DFT results

According to rev-vdW-DF2, 2L SnS2 (antiparallel, AbC CbA) (1 GPa pressure applied perpendicular to the layers, first letter is the lowest site, anion sites in capitals) (remark: not checked against measurements; sensitive to the choice of valence shells) has a relative enthalpy H_rel (reference: AbC AcB stacking) of 137.04 meV per unit cell and a perpendicular distance between facing atomic planes of neighbouring layers of 3.518 Å.

According to DD-r2SCAN, an oxygen interstitial adjacent to phosphorus on the silicon site in α-quartz silica (most stable configuration of each charge state) (remark: not checked against measurements) has an algebraically smallest eigenvalue of P_ij, the elastic dipole tensor, in the +1 charge state with E_F at the valence-band edge (positive if the crystal expands) of -3.8 eV, an elastic dipole P_mid (intermediate eigenvalue, positive for outward expansion of the crystal), charge +1, E_F = VBM of -2.2 eV and a highest principal component of the elastic dipole tensor, P_max (charge state +1, Fermi level at the valence band maximum, positive for expansion of the host) of 10.3 eV.

According to HSE06 ΔSCF on r2SCAN+rVV10 geometries, a surface Ge atom (bonded to 3 Ge, and to Si of the adsorbate; 0.3 Å below the adsorbate-free surface's top heavy atom) beside the adsorbed product of the step SiMe3(NMe2) → SiMe3* + NMe2* on adsorbate-free Ge(100) with buckled Ge-Ge dimers in a p(2×2) arrangement (adsorbate coverage of 0.78 per nm²) (remark: its lab check passed, but had no case like this; a 3p hole stands in for the 3d one; the product may have lower forms) has a BE(Ge 3d5/2) relative to E_vac of the surface prior to adsorption (single-line experimental calibration) of 33.76 eV and a binding energy offset of the germanium 3d5/2 photoemission peak from the substrate's own peak of -0.06 eV.

At the DD-PBE0 on HSE06 geometries level, platinum at a substitutional site adjacent to arsenic at a substitutional site in silicon (Si) (charge 0, spin 1/2, about Cs symmetry, nucleus: Si with 4 Si at 2.35 to 2.36 Å, 3.85 Å from the atom with the most spin, mean of 2 alike) (remark: the isotropic part lacks core polarization) shows a ²⁹Si a_iso of -28.6 MHz and a ²⁹Si anisotropic hyperfine parameter b (with A∥ = a + 2b) of -3.63 MHz.

At the HSE06 ΔSCF level, a Zn atom (bonded to 5 O at 1.90 to 2.16 Å; 6.9 Å into the amorphous In3GaZn2O8 from the interface) in a stack of amorphous HfO2 on amorphous In3GaZn2O8 (remark: atoms' shifts narrowly missed their lab check; one small model of the interface) shows a ΔBE(Zn 2p) vs. the amorphous In3GaZn2O8 interior mean of -0.19 eV.

At the r²SCAN level, ZnO (P63mc) with Si on 2.08% of the Zn sites (8.8×10²⁰ cm⁻³) (periodic array of neutral dopants, at the undoped r2SCAN lattice, no spin-orbit coupling) (remark: not checked against measurements) shows a dopant scattering strength for electrons 1.05 eV from the band edge at scattering vector 0.60 Å⁻¹, as rms matrix element times cell volume of 23 eV Å³.

According to ωB97X-D3(BJ), gaseous VS2 (name: vanadium disulfide) has a V–S interatomic distance (central atom to ligand) of 2.008 Å and an angle subtended at V by two S atoms of 114 deg.

According to RPBE//rev-vdW-DF2, the reaction MoCl5* → MoCl4* + Cl* on Mo(321) (remark: this method puts whole depositions too far uphill) has a ΔE_rxn (species adsorbed separately) of -1.30 eV.

According to optB88-vdW//rev-vdW-DF2, the reaction Rh(hfac)(CO)2* + O* → Rh(CF3C(O)CC(CF3)O)(CO)2* + OH* on Rh(111) (hfac: hexafluoroacetylacetonate) (remark: this method puts whole depositions too far uphill) has a ΔE_rxn (species adsorbed separately) of 0.66 eV.

According to PBE0-D3(BJ)/SMD//B3LYP-D4, the wet-etch step in which aqueous F⁻ breaks the Ti-N bond of Ti(OH)3-NHTi(OH)3 (a surface cluster model of surface-oxidized titanium nitride) (extra explicit waters: 3, etchant: 1 M, path: new group binds to the metal first) (remark: this method missed its lab check; the change with temperature is unreliable; the metal has fewer neighbors than in many solids, so may react far more easily than its film; the metal may hold too few waters; ωB97M-V's barriers on metals are below measured ones; forms with a further bridge, which can be much lower, were left out) has a per-bond log10 TST rate (rate in s⁻¹) for 1 M etchant at T = 80 °C of 9.6.

At the PBE0-D3(BJ)/SMD//B3LYP-D4 level, Si–Si bond cleavage by water in the presence of aqueous F⁻ in the Si model cluster SiH2(SiH3)-SiH3 (3 additional explicit water molecules, 1 M etchant, direct pathway without adduct formation) (remark: this method missed its lab check; no saddle was found, so a constrained structure stands in for it) shows a ΔG‡ relative to separated reactants at 25 °C (TS1: Si–O forming, Si–Si breaking, H transfer) of 114.4 kJ/mol.

According to HSE06 ΔSCF on r2SCAN+rVV10 geometries, a Hf atom (in C12H30HfN3; bonded to 3 N, and to 3 O of the surface) of the adsorbed product of the step O-H* + Hf(NEt2)4 → O-Hf(NEt2)3* + HNEt2 on α-Al2O3 (0001) (hydroxylated, bridging OH: 15.3 nm⁻²) (adsorbate coverage of 0.73 per nm²) (remark: its lab check passed, but had no case like this; its calibration, in a metal, may not carry over; the product may have lower forms; less sure for a transition metal in a compound) has a BE(Hf 4f7/2) relative to E_vac of the surface prior to adsorption (single-line experimental calibration) of 19.46 eV.

At the r²SCAN level, a regular Si-Si bond with added 2 F near the interface of SiO2 on Si(001) (model 3) (distance from interface 1 into the Si: 1.6 Å) (remark: one site in one model; not checked against measurements) shows a binding energy (positive if bound) relative to 2 separate atoms of interstitial F 8.1 Å into the Si (Fermi level at the VBM of Si) of 3.11 eV, a binding energy (positive if bound) relative to 2 separate atoms of interstitial F 8.1 Å into the Si (Fermi level at mid-gap of Si) of 3.87 eV and a binding energy (positive if bound) relative to 2 separate atoms of interstitial F 8.1 Å into the Si (Fermi level at the CBM of Si) of 4.23 eV.

According to r²SCAN, an O atom (bonded to 1 Ga and 2 Zn; 1.63 Å from the defect) at interstitial H (charge -1; as a hydroxyl; nearest metals Ga at 2.4 Å, Zn at 2.5 Å, Zn at 2.5 Å, Zn at 2.6 Å and Zn at 3.0 Å) in amorphous Ga-Zn-O with Ga:Zn = 1:2 (remark: such values missed their lab check; a learned potential made the glass; it may ionize in a larger cell; metals trap two of the electrons, and in HSE06 such forms are almost never as stable as charge +1) has a ¹⁷O quadrupole coupling C_Q (eQV_zz/h) of 3.59 MHz and a quadrupolar asymmetry parameter η_Q of 0.36.

At the r2SCAN+rVV10 level, monoclinic (P21/c) HfO2 with Al on 6.25% of the cation sites, Ce on 3.12% of the cation sites and compensating vacancies on 1.56% of the O sites (stress-free, one quasi-random Hf29Al2CeO63 cell) shows a mean q_B(Al) of 2.59 e, a mean q_B(Hf) of 2.72 e, a mean q_B(Ce) of 2.40 e and a mean q_B(O) of -1.37 e.

At the ωB97M-V//ωB97X-D3(BJ) level, gaseous MoCl3(NCMe)2 (name: bis(acetonitrile)trichloromolybdenum) shows a Mo 4d character of the excess-electron orbital in the fragmented anion of 69 %, a Cl 3p character of the excess-electron orbital in the fragmented anion of 25 % and an RMS radius of the excess-electron orbital in the fragmented anion of 1.8 Å.

At the ωB97X-D3(BJ) level, gaseous IrI(CO)3⁺ (doublet, cation of: tricarbonyliodoiridium) shows a min. Hirshfeld spin on one CO ligand of 0.00 and a maximum Hirshfeld spin on an individual carbonyl ligand of 0.04.

At the HSE level, Al on Si's site next to interstitial H in β-Si3N4 (P63/m) (charge -1, spin 1/2, about Cs symmetry, nucleus: Si with 4 N at 1.73 to 1.74 Å, 2.71 Å from the atom with the most spin) (remark: this charge is never the stable one) shows a local spin population from Voronoi analysis of -0.001 electrons and a p-projected spin magnetization within the atom's PAW sphere of -0.001 electrons.

According to ωB97M-V/SMD//B3LYP-D4, water-induced Si–N bond scission in aqueous Si(OH)3-NHBH2 (a molecular model of SiBN) (3 additional explicit water molecules, pure water, associative mechanism) (remark: this method missed its lab check) has an electronic energy of the pre-reaction complex with respect to the separated reactants of -41.2 kJ/mol, an electronic energy change from the isolated reactants to the first TS (silicon–oxygen bond formation and 2 hydrogen transfers) of 38.2 kJ/mol, an electronic energy of the intermediate adduct with respect to the isolated reactants of 27.8 kJ/mol, an electronic energy ΔE_el of the second TS (H transfer with rupture of the Si–N bond) referenced to the infinitely separated reactants of 58.5 kJ/mol and a product complex (PC) electronic energy relative to infinitely separated reactants of -80.3 kJ/mol.

According to r2SCAN+rVV10, the reaction MoCl5 → MoCl4* + Cl* at a full inhibitor layer of trichloro(propyl)silane (bound by Si(nPr)Cl3 → SiC3H7* + 3 Cl*; 1.3 per nm²), less one molecule per cell, on clean W(110) (A = 1.48 nm² per cell) (remark: not checked against measurements; the inhibitors move aside, over an unknown barrier) has a transition-state energy referenced to the reactants at infinite separation of -6.92 eV and a change in transition-state energy due to the inhibitor (inhibited − uninhibited, most favorable site on each) of -0.16 eV.

According to ωB97M-V//ωB97X-D3(BJ), gaseous HfCp(NH2)2 (name: diamido(cyclopentadienyl)hafnium) (remark: not checked against measurements) has a vertical ionization potential of 5.75 eV and an adiabatic ionization energy of 5.47 eV.

At the r²SCAN level, Ni at the coincidence interface of Rh(111) with Al-terminated α-Al2O3(0001) (most stable site, one solute atom per 0.75 nm², matched at 3:1 surface cells, rotated by 30°, Al2O3 strained by -2.2% and -2.2%) (remark: an idealized interface, with no sites tried inside the Al2O3; the host has moments that may be an artifact) shows a distance between the nickel solute and its closest oxygen neighbor of 2.28 Å, a distance between the nickel solute and its closest aluminum neighbor of 2.51 Å, a distance between the nickel solute and its closest rhodium neighbor of 2.58 Å, a q_Bader of the Ni solute of 0.29 e, a Hirshfeld-partitioned magnetic moment of solute Ni of 1.00 Bohr magnetons and a Voronoi atomic volume of segregated Ni of 13.2 Å^3.

At the LAK ΔSCF on r2SCAN geometries level, a metal with a share of the trapped electrons at an O vacancy holding one H (charge -1; with two electrons trapped on metals) in amorphous multicomponent oxide with In, Ga and Zn cations in a mole ratio of 2:1:2 (remark: not checked against measurements; a learned potential made the glass; without the cell's charged background, about 0.2 eV higher per unit of positive charge; most sites may ionize in a larger cell; some sites aren't minima in HSE06; some sites include a lasting rearrangement of the glass; most sites are probably less stable than at charge +1) shows a mean Ga 2p core-level binding-energy shift over 5 Ga sites (relative to the Ga mean in the defect-free film) of -0.52 eV, a Ga 2p CLS (min. of 5 Ga sites, site BE minus average Ga BE in the defect-free film) of -0.63 eV and a Ga 2p core-level binding energy shift relative to the Ga average in the defect-free film (maximum over 5 sites where the atom is Ga) of -0.39 eV.

According to PBE0-D3(BJ)//ωB97X-D3(BJ), the reactant complex of the gas-phase oxygen transfer Ir(C2H4)Cp + N2O → IrO(C2H4)Cp + N2 (singlet) (remark: not checked against measurements) has a relative enthalpy ΔH at 298 K (isolated reactants taken as zero) of -92.6 kJ/mol.

According to r2SCAN on r2SCAN+rVV10 geometries, a C atom (in C9H15Pt; bonded to 2 H and C, and to Ru of the surface) of the adsorbed product of the step Pt(MeCp)Me3 → C9H15Pt* + H* (Pt(MeCp)Me3 dissociates at a C-H bond of the ring's methyl) on bare Ru(0001) (coverage 0.99 per nm²) (remark: the product may have lower forms) has a Bader atomic charge q(C) in the electronic ground state of -0.16 e, a q_Bader(C) with the core hole (hole charge included) of -1.14 e and a Bader electrons gained by the adsorbate upon core-hole creation (overestimates the charge transfer) of 0.74.

At the PBEsol with a finer k-mesh on r2SCAN+rVV10 geometries level, a shorted capacitor of wurtzite ZnO (0001) between O-ended RuO2(101) electrodes (8 cation planes thick, rutile RuO2 strained to fit the film, abrupt single-domain model) (remark: the same calculation in HSE06 missed its lab check; carriers spilled into the film in r2SCAN+rVV10, so barriers and fields reflect a pinned band edge, not the interface) shows a φ_Bn at the interface where P points from the electrode into the film of 0.48 eV, a conduction-band offset from the electrode Fermi level (P toward the interface) of -0.60 eV, a p-type SBH (polarization away from the interface) of 0.24 eV and a hole injection barrier at the electrode to which the polarization points of 1.31 eV.

At the optB86b-vdW on r2SCAN geometries level, silver impurity atoms dissolved in tungsten carbide (WC) (P-6m2, hexagonal) (element-rich limits at μ_i = μ_i(pure element) or where a vacancy formation energy reaches zero, other compounds neglected) (remark: the same calculation in r2SCAN missed its lab check) shows an equilibrium E_a for W-vacancy-assisted diffusion from the ground-state site, W-rich of 9.40 eV and an activation energy for W-vacancy-mediated diffusion at equilibrium under C-rich conditions, referenced to the most stable site of 8.91 eV.

According to RPBE, CsCl-type RuAl with a Σ33 (441)[1-10] symmetric tilt grain boundary (remark: not checked against measurements) has a grain boundary formation energy of 1.507 J m⁻².

At the r2SCAN+rVV10 level, Sr2TiO4 in the Ruddlesden-Popper structure with 2 substitutional Hf on the Ti sublattice per 4-formula-unit cell (lowest-energy arrangement identified, zero stress, space group P21/c) (remark: not checked against measurements) shows an effective coordination number of Hf of 6, a largest deviation of Hf from its ideal lattice site of 0.00 Å, a mean bond distance around Ti of 1.956 Å, a minimum bond length around Ti of 1.937 Å, an effective coordination number of Ti of 6 and a largest deviation of Ti from its ideal lattice site of 0.00 Å.

At the r2SCAN+rVV10 level, Er-doped antipolar orthorhombic Pbca HfO2 with 6.25% Er on the cation sites and 1.56% charge-compensating O vacancies on the O sites (0 GPa, Hf30Er2O63 quasirandom supercell, single configuration) shows an effective coordination number of Er of 6.9, a mean bond length around Er of 2.274 Å, an effective coordination number of Hf of 6.7, a mean bond length around Hf of 2.127 Å, an effective coordination number of O of 3.4 and a mean bond length around O of 2.132 Å.

According to ωB97M-V//ωB97X-D3(BJ), the gas-phase dissociation GaCl2(NMe3)⁺ → GaCl(NMe3)⁺ + Cl (remark: not checked against measurements) has an energy change on dissociation at 0 K of 4.03 eV.

At the r²SCAN level, an O vacancy holding one H (charge 0; as H on metal; the missing O was bonded to 2 In, 1 Ga and 1 Zn; nearest metals Ga at 2.1 Å, In at 2.2 Å, Zn at 2.3 Å, In at 2.3 Å and Zn at 3.3 Å) in a-InGaZnO4 (remark: not checked against measurements; a learned potential made the glass; the structure isn't a minimum in HSE06; it may ionize in a larger cell; this form is never the stable one in HSE06) shows a root-mean-square width of the entire electron spin resonance spectrum arising from indium, gallium and hydrogen hyperfine interactions of 674.8 mT, an rms EPR linewidth ΔB_rms (whole pattern, In, Ga and H hyperfine structure, top-contributing nucleus left out) of 16.4 mT and a spin participation ratio (as a fraction of a cell of about 170 atoms) of 0.034.